DFT results

| crystal | space group | case | method | remark | result |
|---|---|---|---|---|---|
| C | Fd-3m | Al_C at a Lomer edge dislocation, Burgers vector 1/2⟨110⟩, line along ⟨110⟩, glide plane (001), core structure: 5/7 ring, one defect per 10.1 Å of line | r2SCAN | not checked against measurements; the crystal between the cell's cores is strongly sheared | core-site defect level (0/-1) above bulk Ev 0.64 eV; charge transition level ε(0/-1) in the bulk, relative to the VBM 0.64 eV |
| GaP | F-43m | H_i at the Ga core of the Lomer edge dislocation, Burgers vector 1/2⟨110⟩, line along ⟨110⟩, glide plane (001), core structure: 5/7 ring, one defect per 15.4 Å of line | r2SCAN | not checked against measurements; the crystal between the cell's cores is strongly sheared | charge transition level ε(+1/-1) in the bulk, relative to the VBM 1.03 eV |